HSE06 hybrid DFT gives an O atom (bonded to 2 Si at 1.61 to 1.62 Å with an angle of 130°; 4.1 Å into the amorphous SiO2 from the interface) in a stack of heterostructure of SiO2 on 4H-SiC with (11-20) substrate orientation (remark: one small model of the interface) an oxygen partial atomic charge (IAO scheme, ground state) of -0.93 e.

transition-state theory on r2SCAN+rVV10 gives aniline adsorbed on Si(100)-(2×1):NH2,H (one pair per dimer, NH2 confined to one side of the dimer row) (1.18 nm² cell) (remark: not checked against measurements) a k_B T² d ln k_des/dT for molecular desorption at 250 °C of 0.54 eV, a log10 of the prefactor of molecular desorption in s⁻¹ at 250 °C of 16.9, a log10 of the rate constant for non-dissociative desorption in s⁻¹ at 150 °C of 10.4, a log10 of the rate constant for non-dissociative desorption in s⁻¹ at 250 °C of 11.6, a log10 of the rate constant for non-dissociative desorption in s⁻¹ at 350 °C of 12.5 and a log10 of the rate constant for non-dissociative desorption in s⁻¹ at 450 °C of 13.0.

LAK on r2SCAN geometries predicts that a Ga atom (neighbours O at 1.80, 1.82, 1.88 and 1.89 Å; nearest metal Ga at 2.98 Å; 4.26 Å from the defect) at an O vacancy (charge +1; the missing O was bonded to 3 Ga; nearest metals Ga at 1.6 Å, Ga at 1.9 Å, Ga at 2.2 Å, Zn at 3.4 Å and Ga at 3.5 Å) in a-GaZnO (Ga:Zn = 2:1) (remark: a learned potential made the glass; this form is never the stable one in HSE06) has a s-projected atomic spin population (PAW sphere) of 0.001 electrons, a p contribution to the atom's net spin in its projector augmented-wave (PAW) sphere of 0.002 electrons and a d component of the site-projected spin magnetisation (PAW sphere) of 0.001 electrons.

r2SCAN+rVV10 predicts that an unsupported 3-cation-layer HfO2 (-111) slab cleaved from the monoclinic P21/c phase (with 4 × (O replaced by 2 F) on each face per 44 Å² cell) (remark: not checked against measurements) has a mean cation–anion bond length in cation layer 1 (numbered from the surface, average of the two faces) of 2.097 angstrom and a mean cation–anion bond length in cation layer 2 (numbered from the surface, average of the two faces) of 2.118 angstrom.

rev-vdW-DF2 predicts that an adlayer of CO on Rh(111) (1.01 nm² cell) has a work function Φ at 12.9 nm⁻² of 7.44 eV, an average Bader charge per adsorbate at a coverage of 12.9 nm⁻² of -0.18 e, a work function Φ at 15.9 nm⁻² of 7.61 eV and an average Bader charge per adsorbate at a coverage of 15.9 nm⁻² of -0.17 e.

r2SCAN meta-GGA predicts that interstitial H in amorphous In-Zn oxide (In:Zn = 5:1) (mean over sites) (remark: a learned potential made the glass; not checked against measurements; leaves out levels buried in the valence band, so may be too shallow; some of its traps are shallow in r2SCAN, and may ionise in a larger cell) has a filled Kohn-Sham defect level relative to the conduction band minimum (charge -1, as a hydroxyl beside two trapped electrons) of -0.03 eV.

harmonic transition-state theory on optB88-vdW//rev-vdW-DF2 predicts that the decomposition AlHBr2* → AlBr2* + H* over Al-terminated γ-TiAl(110) (remark: the same calculation in rev-vdW-DF2 missed its lab check on barriers) has a log10 of the forward rate constant in s⁻¹ at 200 °C of 11.6, a log10 of the forward rate constant in s⁻¹ at 300 °C of 11.9, a log10 of the forward rate constant in s⁻¹ at 400 °C of 12.1, a common logarithm of the rate constant of the back reaction in s⁻¹ per site, at 300 °C and unit coverages of 7.9 and a log10 γ at 300 °C, γ = reaction probability per gas-surface collision of 0.0.

r2SCAN+rVV10 predicts that originally adsorbate-free NiSi(010) (space group setting Pnma, shortest cell edge b) after an uptake of 0.9 Br atoms/nm² (1.13 nm² cell) (remark: the starting surface has a lower form) has a mean Bader charge of added Br bonded to 1 Si of -0.69 e and a mean Br-Si bond length for added bromine bonded to 1 Si of 2.266 angstrom.

DD-RSH-CAM predicts that a nitrogen interstitial in 4H-silicon carbide (remark: a lower state may be missing; a charge may not be stable; this method missed its lab check) has a trap level E_t − E_v (2+/1+) of 0.28 eV and a trap depth E_c − E_t (2+/1+) of 3.05 eV.

scalar-relativistic r2SCAN predicts that a pair of neutral C and Ni atoms in vacuum (lowest electronic state found, spin-unrestricted) has a twice the total spin projection (2S_z) at 0.35 Å of 2, a twice the total spin projection (2S_z) at 0.4 Å of 2, a twice the total spin projection (2S_z) at 0.45 Å of 2, a twice the total spin projection (2S_z) at 0.6 Å of 2, a twice the total spin projection (2S_z) at 0.7 Å of 2 and a twice the total spin projection (2S_z) at 0.8 Å of 2.

r2SCAN+rVV10//rev-vdW-DF2 predicts that the reaction SiBr3Cl* → SiBr2Cl* + Br* on Si-terminated tetragonal MoSi2(112) (remark: the same calculation in rev-vdW-DF2 missed its lab check) has an activation energy (E_a) relative to the adsorbed reactant state of 0.53 eV and an E_TS − E(gas-phase reactant) of -0.02 eV.

r2SCAN meta-GGA predicts that an O atom (bonded to 1 In and 2 Ga; 2.88 Å from the defect) at an O vacancy holding two H (charge 0; as two H on metals; the missing O was bonded to 3 In and 1 Zn; nearest metals In at 1.8 Å, Zn at 2.0 Å, In at 2.2 Å, In at 2.6 Å and Ga at 3.5 Å) in amorphous InGaZnO4 (remark: not checked against measurements; a learned potential made the glass; includes a lasting rearrangement of the glass; with the core hole its sign may differ) has an O 1s BE shift (initial state only) vs. mean O BE of the defect-free film of 0.10 eV and an initial-state ΔBE(O 1s) vs. the same atom without the defect of -0.07 eV.

HSE06 hybrid DFT gives a Si dangling bond (backed by three Si, a centre of the Pb family) near the interface of HfO2-on-SiO2 double layer on Si(110) (0.9 Å into the Si from interface 1, the upper (110) face of Si against SiO2) (remark: one site in one model; one charge is only metastable; this method failed its lab check) a vertical (Franck–Condon) transition level from charge state 0 to -1, above E_V of Si of 1.49 eV, an energy gained by relaxing the defect in charge state -1 from the geometry of charge state 0 of 0.23 eV, a vertical (Franck–Condon) transition level from charge state -1 to 0, above E_V of Si of 0.88 eV, an energy gained by relaxing the defect in charge state 0 from the geometry of charge state -1 of 0.38 eV and a configuration-coordinate difference ΔQ between the 0 and -1 charge states of 3.1 amu^½ Å.

transition-state theory on ωB97M-V//r2SCAN+rVV10 predicts that MoOCl4 adsorbed on fluorine-functionalized amorphous Al2O3 at a coverage of 7.2 F/nm² (1.11 nm² cell, gas at 10 Pa) (remark: not checked against measurements; includes a rearrangement of the surface; one patch of a glass that a learned potential made; the slab has a lower form) has a log10(θ) at adsorption-desorption equilibrium for the intact molecule, 250 °C, reactions ignored of -1.4.

HSE06 hybrid DFT predicts that H_O (one H on an O site) in amorphous In-Ga-Zn oxide with In:Ga:Zn = 2:1:1 (mean over 3 sites with 1 In + 2 Ga around the site) (remark: a learned potential made the glass; not checked against measurements; the RPA puts such levels lower in energy; some of its traps are shallow in r2SCAN, and may ionise in a larger cell) has a trap depth E_c − E_t (1+/1-) of -0.81 eV and an E_c − E(+1/-1), both charge states taken after any downhill hop of -0.81 eV.

HSE06 hybrid DFT gives a chromium dopant on an indium site in bixbyite indium(III) oxide in Ia-3 (charge +1, spin 1, on the In site with 6 O at a mean 2.19 Å, about C2 symmetry, nucleus: In with 6 O at 2.12 to 2.32 Å, 3.82 Å from the atom with the most spin, mean of 2 alike) (remark: the isotropic part lacks core polarization) an indium-115 isotropic HFC constant of 12.8 MHz and a b(¹¹⁵In) (A∥ = a + 2b) of 0.63 MHz.

PBEsol on rescaled r2SCAN geometries predicts that interstitial F in IrO2 in P42/mnm (under 1 bar of F2, if no compound forms) (remark: not checked against measurements) has a log10 of the equilibrium concentration of dissolved F in atoms per host atom at 100 °C of -29.7, a log10 of the equilibrium concentration of dissolved F in atoms per host atom at 400 °C of -18.4 and a log10 of the equilibrium concentration of dissolved F in atoms per host atom at 800 °C of -13.2.

ωB97M-V//ωB97X-D3(BJ) predicts that removal of one neutral iodine atom from gaseous SnCl2I2⁻ to leave SnCl2I⁻ (remark: not checked against measurements) has a ΔE of dissociation at 0 K of 0.97 eV.

TASK on r2SCAN geometries gives the (111) CTB in aluminium phosphide in F-43m (a rotation twin, repeated every 35 Å) (remark: not checked against measurements; a shift away from the gap comes only from the repetition) a theoretical bandgap narrowing of -0.047 eV, a VBM shift relative to the perfect crystal of 0.010 eV and an E_CBM − E_CBM(perfect crystal) of 0.057 eV.

HSE06 on r2SCAN geometries gives an O atom (bonded to 1 In, 1 Ga and 1 Zn; 2.96 Å from the defect) at an O vacancy holding one H (charge +1; as H on metal; the missing O was bonded to 1 In, 1 Ga and 2 Zn; nearest metals In at 2.0 Å, Zn at 2.3 Å, Zn at 2.4 Å, Ga at 2.7 Å and Zn at 3.5 Å) in amorphous phase of In-Ga-Zn-O with 1:1:2 cation stoichiometry (remark: such values missed their lab check; a learned potential made the glass; includes a lasting rearrangement of the glass) a NQCC C_Q for ¹⁷O of 3.47 MHz.

DD-PBE0 on r2SCAN geometries predicts that an extra Zn atom in borosilicate glass with four B to 15 Si (mean over cells' lowest sites) (remark: not checked against measurements; the glass is a bond-switching model) has a trap level E_t − E_v (2+/1+) of 5.00 eV and a trap level E_t − E_v (1+/0) of 5.18 eV.

RPBE on rescaled r2SCAN geometries gives a free-standing 0.72 nm thick (100) film of NiSi2 in Fm-3m (5 atomic layers, both faces Si-terminated, 300 K, current along [011]) (remark: not checked against measurements) a Sharvin conductance per width G_Sh/W at a Fermi-level offset of -0.2 eV of 9.18 G₀/nm, a Sharvin conductance per width G_Sh/W at a Fermi-level offset of -0.1 eV of 9.26 G₀/nm, a Sharvin conductance per width G_Sh/W at a Fermi-level offset of +0.1 eV of 9.24 G₀/nm and a Sharvin conductance per width G_Sh/W at a Fermi-level offset of +0.2 eV of 9.51 G₀/nm.

DFT-LDA predicts that wurtzite-type Al0.67Sc0.33N with lanthanum substituted on 16.7% of the cation sites ((0001) film at +3% biaxial strain, one quasi-random Al24Sc16La8N48 cell, lowest unconstrained path found for polarization reversal in 48 formula units) (remark: not checked against measurements) has a switching barrier E_b of 22.2 meV per formula unit.

r2SCAN+rVV10 predicts that the reaction O-[C4H12NSi]* + MoOCl4 → O-MoCl4(O[C4H12NSi])* at a full inhibitor layer of bis(dimethylamino)dimethylsilane (bound by SiMe2(NMe2)2 + H* → SiC4H12N* + C2H7N; 2.1 per nm²), less one molecule per cell, on amorphous SiO2 surface with an OH density of 4.1 nm⁻² (1.45 nm² cell) (remark: one patch of a glass that a learned potential made; the reference layer relaxed to a lower form; the slab has a lower form) has a partial charge of the reacting Si atom at the transition state from Bader analysis of 3.08 e and a partial charge of the reacting Mo atom at the transition state from Bader analysis of 2.35 e.